Within HISS, V substituting for Mg in MgMoN2 in P63/mmc (1 in 8) is found to have a theoretical widest gap near the Fermi level of 1.285 eV, a theoretical gap between filled and empty levels of 1.285 eV, a net spin moment of the cell of 3 μB and a largest spin moment on one atom of 2.348 μB.
A N_O center (next to 3 Sn) in Mn2Sn3O8 in #12 (1/16 substitution) was studied in HSE (remark: doubtful), where its theoretical widest gap near the Fermi level equals 0.797 eV.
Within r2SCAN50, a Se_Te center (site 3 of 6) in MgCd2Zn3Te6 in #25 (1/12 substitution) is found to have a theoretical widest gap near the Fermi level of 4.390 eV and a theoretical gap between filled and empty levels of 4.390 eV.
A Si_N center (site 1 of 8) in ordered Sc0.5In0.5N in #160 (1/24 substitution) was studied in HSE12s, where its theoretical widest gap near the Fermi level equals 0.534 eV, its theoretical gap between filled and empty levels equals 0.000 eV, its net spin moment of the cell equals 1 μB and its largest spin moment on one atom equals 0.342 μB.